the reaction CHCHCCHCH* → CHCHCCHC* + H* on Si-terminated C49-TiSi2(021) (axes a < c < b)
functional: harmonic transition-state theory on rev-vdW-DF2
remark: this method missed its lab check on barriers
base-10 logarithm of the forward reaction rate constant in s⁻¹ at 200 °C: 7.1
base-10 logarithm of the forward reaction rate constant in s⁻¹ at 300 °C: 8.2
base-10 logarithm of the forward reaction rate constant in s⁻¹ at 400 °C: 9.0
log10 of the site-normalized backward rate constant in s⁻¹ at unit coverages, 300 °C: 9.5

AlBrCl2* → AlBrCl* + Cl* step on the Al-terminated γ-TiAl(110) slab
functional: RPBE//rev-vdW-DF2
ETS − EIS, with the adsorbed reactant as initial state: 0.21 eV
transition-state energy referenced to the vapor-phase reactant: -1.03 eV